Calculated properties

C30H26CuN4O4 (P-1)
functional: r2SCAN+rVV10
300 K effective density of valence-band states NV: 5.8e+20 per cm³
valence-band separation Ev1 − Ev2 within the VBM spin channel: 0.31 eV
energy distance to the opposite-spin VBM: 0.28 eV

copper aluminum chromium selenide (CuAlCr4Se8) (F-43m)
functional: r2SCAN
300 K effective density of valence-band states NV: 2.6e+20 per cm³
valence-band separation Ev1 − Ev2 within the VBM spin channel: 0.00 eV
energy distance to the opposite-spin VBM: 0.00 eV

cesium plutonium chloride (CsPuCl5) (C2/c)
functional: r2SCAN+rVV10
300 K effective density of valence-band states NV: 1.1e+20 per cm³
valence-band separation Ev1 − Ev2 within the VBM spin channel: 0.00 eV
energy distance to the opposite-spin VBM: 0.57 eV

C28H40Cl4N2Nb (P1)
functional: r2SCAN+rVV10
300 K effective density of valence-band states NV: 4.2e+20 per cm³
valence-band separation Ev1 − Ev2 within the VBM spin channel: 0.69 eV
energy distance to the opposite-spin VBM: 0.74 eV

Ag3(AsF6)F6 (P-1)
functional: r2SCAN
300 K effective density of valence-band states NV: 2.4e+20 per cm³
valence-band separation Ev1 − Ev2 within the VBM spin channel: 0.56 eV
energy distance to the opposite-spin VBM: 0.10 eV

LiCrV(PO4)2F2 (P1)
functional: r2SCAN+U
300 K effective density of valence-band states NV: 9.7e+19 per cm³
valence-band separation Ev1 − Ev2 within the VBM spin channel: 0.28 eV
energy distance to the opposite-spin VBM: 1.05 eV

epsilon-Fe2O3
functional: r2SCAN+U
300 K effective density of valence-band states NV: 1.9e+20 per cm³
valence-band separation Ev1 − Ev2 within the VBM spin channel: 0.00 eV
energy distance to the opposite-spin VBM: 0.07 eV

C2H6MnO6P2 (P-1)
functional: r2SCAN+rVV10
300 K effective density of valence-band states NV: 2.4e+20 per cm³
valence-band separation Ev1 − Ev2 within the VBM spin channel: 0.27 eV
energy distance to the opposite-spin VBM: 2.42 eV

lanthanum aluminum titanium sulfide (La3AlTiS7) (P63)
functional: r2SCAN
300 K effective density of valence-band states NV: 2.6e+20 per cm³
valence-band separation Ev1 − Ev2 within the VBM spin channel: 0.00 eV
energy distance to the opposite-spin VBM: 1.88 eV

inverse spinel NiFe2O4 (Imma)
functional: r2SCAN+U
300 K effective density of valence-band states NV: 3e+19 per cm³
valence-band separation Ev1 − Ev2 within the VBM spin channel: 0.00 eV
energy distance to the opposite-spin VBM: 0.65 eV

magnesium iron tin oxide (MgFe2SnO6) (R3)
functional: r2SCAN+U
300 K effective density of valence-band states NV: 1.4e+20 per cm³
valence-band separation Ev1 − Ev2 within the VBM spin channel: 0.00 eV
energy distance to the opposite-spin VBM: 0.06 eV

PuC10O2N2H10Cl4 (P-1)
functional: r2SCAN+rVV10
300 K effective density of valence-band states NV: 4e+20 per cm³
valence-band separation Ev1 − Ev2 within the VBM spin channel: 0.23 eV
energy distance to the opposite-spin VBM: 0.40 eV

bismuth gold plutonium oxide (Bi2AuPuO8) (P-1)
functional: r2SCAN
300 K effective density of valence-band states NV: 7.3e+19 per cm³
valence-band separation Ev1 − Ev2 within the VBM spin channel: 0.45 eV
energy distance to the opposite-spin VBM: 0.04 eV

Ca5Cr3O12Cl (P63)
functional: r2SCAN+U
300 K effective density of valence-band states NV: 6.6e+20 per cm³
valence-band separation Ev1 − Ev2 within the VBM spin channel: 0.00 eV
energy distance to the opposite-spin VBM: 0.03 eV

NiP4O11 (P-1)
functional: r2SCAN+U
300 K effective density of valence-band states NV: 2e+20 per cm³
valence-band separation Ev1 − Ev2 within the VBM spin channel: 0.02 eV
energy distance to the opposite-spin VBM: 0.17 eV

Tl2BaUCl8 (Pmmm)
functional: r2SCAN+rVV10
300 K effective density of valence-band states NV: 5.6e+19 per cm³
valence-band separation Ev1 − Ev2 within the VBM spin channel: 0.22 eV
energy distance to the opposite-spin VBM: 0.54 eV

Ac6CmO12 (R-3)
functional: r2SCAN
300 K effective density of valence-band states NV: 1.2e+21 per cm³
valence-band separation Ev1 − Ev2 within the VBM spin channel: 0.00 eV
energy distance to the opposite-spin VBM: 0.03 eV

Cs3Ba(AsO4)2 (C2/m)
functional: r2SCAN
300 K effective density of valence-band states NV: 9.7e+20 per cm³
valence-band separation Ev1 − Ev2 within the VBM spin channel: 0.00 eV
energy distance to the opposite-spin VBM: 0.08 eV

lithium protactinium plutonium oxide (Li2PaPuO6) (R-3)
functional: r2SCAN
300 K effective density of valence-band states NV: 3e+20 per cm³
valence-band separation Ev1 − Ev2 within the VBM spin channel: 0.00 eV
energy distance to the opposite-spin VBM: 0.76 eV

RbBiNiCl6 (P312)
functional: r2SCAN+U+rVV10
300 K effective density of valence-band states NV: 1.5e+21 per cm³
valence-band separation Ev1 − Ev2 within the VBM spin channel: 0.35 eV
energy distance to the opposite-spin VBM: 0.06 eV

cesium palladium plutonium oxide (Cs2PdPu3O12) (C2/m)
functional: r2SCAN
300 K effective density of valence-band states NV: 1e+19 per cm³
valence-band separation Ev1 − Ev2 within the VBM spin channel: 0.52 eV
energy distance to the opposite-spin VBM: 1.01 eV

BiMnFeAmO6 (P21)
functional: r2SCAN+U
300 K effective density of valence-band states NV: 1.8e+21 per cm³
valence-band separation Ev1 − Ev2 within the VBM spin channel: 0.00 eV
energy distance to the opposite-spin VBM: 0.96 eV

cerium chromium sulfide (CeCr4S8) (R-3m)
functional: r2SCAN
300 K effective density of valence-band states NV: 5.9e+20 per cm³
valence-band separation Ev1 − Ev2 within the VBM spin channel: 0.00 eV
energy distance to the opposite-spin VBM: 0.25 eV

C12H10CuN12 (P-1)
functional: r2SCAN+rVV10
300 K effective density of valence-band states NV: 2.6e+20 per cm³
valence-band separation Ev1 − Ev2 within the VBM spin channel: 0.17 eV
energy distance to the opposite-spin VBM: 0.04 eV